Task: estimate the r2SCAN+rVV10 result for tetragonal BCr(110) (space group I41/amd) (4.1 Å film) (remark: doubtful: it includes the strain energy of another functional's geometry).
Answer: surface energy σ 3.34 J m-2

Task: estimate the PET-MAD-S 1.6 (machine-learned potential) result for C40 Si2Ta(0001) (space group P6222) (10.9 Å film).
Answer: surface energy σ 2.25 J m-2

Q: What does DFT-PBE give for CoFe2Ni(110) (space group Pmmm) (6.2 Å film)?
A: The surface energy σ is 2.09 J m-2.

Task: estimate the DFT-PBEsol result for the (100) surface of Cd3SSe2 (space group I-4m2) (6.5 Å film) (remark: doubtful: it includes the strain energy of another functional's geometry).
Answer: surface energy σ 0.39 J m-2

Q: What does DFT (r2SCAN) give for the (101) surface of Sc2Co (space group I4/mcm) (8.4 Å film) (remark: doubtful: it includes the strain energy of another functional's geometry)?
A: The surface energy σ is 1.43 J m-2.

Task: estimate the SevenNet-0 (machine-learned potential) result for rutile-type IrO2(001) (4.8 Å film).
Answer: surface energy σ 1.81 J m-2

Q: What does DFT-PBEsol give for marcasite CrSb2(010) (10.3 Å film) (remark: not the ground state)?
A: The surface energy σ is 1.04 J m-2.

Q: What does DFT (LDA) give for AlAsInP(11-20) (space group R3m) (10.2 Å film) (remark: doubtful: it includes the strain energy of another functional's geometry)?
A: The surface energy σ is 0.79 J m-2.

Task: estimate the DFT-PBE result for B3N2P(11-20) (space group P3m1) (8.3 Å film) (remark: doubtful: it includes the strain energy of another functional's geometry).
Answer: surface energy σ 0.33 J m-2

Q: What does PET-OMAD-S (machine-learned potential) give for N2WZr(11-20) (space group P-6m2) (3.7 Å film)?
A: The surface energy σ is 1.37 J m-2.

Q: What does MACE-MPA-0 (machine-learned potential) give for vacancy-ordered double perovskite Cl6Cs2Sn(111) (12.4 Å film)?
A: The surface energy σ is 0.07 J m-2.

Q: What does DFT-PBEsol give for wurtzite CdTe(11-20) (4.6 Å film)?
A: The surface energy σ is 0.22 J m-2.

Q: What does PBE+D3 give for AlGaInSb3(11-20) (space group P3m1) (8.9 Å film) (remark: doubtful: it includes the strain energy of another functional's geometry)?
A: The surface energy σ is 0.59 J m-2.

Task: estimate the DFT-PBE result for marcasite-type As2Ru(010) (space group Pnnm) (6.2 Å film) (remark: doubtful: it includes the strain energy of another functional's geometry).
Answer: surface energy σ 1.24 J m-2

Q: What does WC give for H2Sr(111) (space group Fm-3m) (16.9 Å film) (remark: doubtful: it includes the strain energy of another functional's geometry)?
A: The surface energy σ is 0.35 J m-2.

Task: estimate the DFT-PBE result for MnTe2Zn(10-10) (space group P-3m1) (7.1 Å film).
Answer: surface energy σ 0.21 J m-2

Q: What does DFT (r2SCAN) give for the (11-20) surface of wurtzite CdS (space group P63mc) (10.5 Å film) (remark: doubtful: it includes the strain energy of another functional's geometry)?
A: The surface energy σ is 0.42 J m-2.

Task: estimate the DFT (LDA) result for Ag4Br5Na(100) (space group C2/m) (17.9 Å film) (remark: doubtful: it includes the strain energy of another functional's geometry).
Answer: surface energy σ 0.34 J m-2

Task: estimate the DFT-PBEsol result for A-type O3Sc2(0001) (11.1 Å film).
Answer: surface energy σ 0.61 J m-2

Task: estimate the DFT (r2SCAN) result for Al2GaP3(010) (space group Imm2) (17.4 Å film) (remark: doubtful: it includes the strain energy of another functional's geometry).
Answer: surface energy σ 1.07 J m-2

Q: What does DFT-PBEsol give for AuIn2Ni2(11-20) (space group P3m1) (6.4 Å film)?
A: The surface energy σ is 1.19 J m-2.

Task: estimate the DFT-PBE result for the (110) surface of HfOs (space group Pm-3m) (4.6 Å film) (remark: doubtful: it includes the strain energy of another functional's geometry).
Answer: surface energy σ 2.32 J m-2

Task: estimate the DFT (r2SCAN) result for Ge2LaTi(001) (space group Cmcm) (8.3 Å film) (remark: doubtful: it includes the strain energy of another functional's geometry).
Answer: surface energy σ 1.38 J m-2

Q: What does DFT (LDA) give for the (11-20) surface of WMo2C3 (space group P-6m2) (8.6 Å film)?
A: The surface energy σ is 4.08 J m-2.

Task: estimate the DFT (LDA) result for C49 Si2Zr(001) (9.2 Å film) (remark: doubtful: it includes the strain energy of another functional's geometry).
Answer: surface energy σ 1.86 J m-2

Task: estimate the DFT (r2SCAN) result for NiSi(001) (space group Pmmn) (4.7 Å film) (remark: doubtful: it includes the strain energy of another functional's geometry).
Answer: surface energy σ 1.80 J m-2

Task: estimate the DFT-PBE result for WC-type MoP(11-20) (8.1 Å film).
Answer: surface energy σ 2.42 J m-2

Q: What does WC give for the (110) surface of B2 PtAl (space group Pm-3m) (10.9 Å film) (remark: doubtful: it includes the strain energy of another functional's geometry)?
A: The surface energy σ is 1.24 J m-2.

Task: estimate the DFT-PBEsol result for CdGeP2 chalcopyrite(110) (8.1 Å film).
Answer: surface energy σ 0.72 J m-2

Q: What does DFT-PBEsol give for the (111) surface of L12 MnNi3 (space group Pm-3m) (4.0 Å film)?
A: The surface energy σ is 2.35 J m-2.

Task: estimate the DFT (LDA) result for LiZn(001) (space group Fd-3m) (7.4 Å film).
Answer: surface energy σ 1.08 J m-2

Task: estimate the MACE-MPA-0 (machine-learned potential) result for AsMnPt(110) (space group F-43m) (6.3 Å film).
Answer: surface energy σ 1.00 J m-2